Computed values

According to r2SCAN+rVV10, (H3O)Cl·H2O [P21, monoclinic] has a computed minimum direct band gap of 5.77 eV.

At the HSE06 level, BaBeZnAs2 [P4/nmm, tetragonal] shows a computed minimum direct band gap of 0.65 eV.

At the PBE level, CsAgCu2Se2 [P-31m, trigonal] shows a computed minimum direct band gap of 1.88 eV.

At the HSE06 level, ordered Cs0.5K0.5TaSe3 [Cm, monoclinic] shows a computed minimum direct band gap of 0.32 eV.

At the PBE+D3 level, VI2 (vanadium diiodide) [Pnma, orthorhombic] shows a computed minimum direct band gap of 1.07 eV.

At the r2SCAN+U level, MgNiTeO6 [P-31c, trigonal] shows a computed minimum direct band gap of 1.84 eV.

At the r2SCAN level, Cs2HfZr3O9 [R3m, rhombohedral] shows a computed minimum direct band gap of 4.15 eV.

According to HSE06, Bi2ThO4Se [P4/mmm, tetragonal] has a computed minimum direct band gap of 1.55 eV.